Formula	System	Method	Surface energy [J/m2]
hcp iridium	(11-20) facet, 4.1 Å film	SevenNet-l3i5 (machine-learned potential)	2.70